DFT results

DFT (r2SCAN) gives Cd8NbP32Si16Zn7 (I-4) a volume of 20.2 Å³/atom.
hybrid DFT (HSE06) predicts that Cd4In2MnTe8 (I-4m2) has a computed least direct gap of 1.59 eV.
hybrid DFT (HSE06) gives BaW2O6 (C2/m) an energy of formation of -2.37 eV/atom.
rev-vdW-DF2 gives Bi3AsTe6 (R3m) a net moment of 0.00 μB/atom.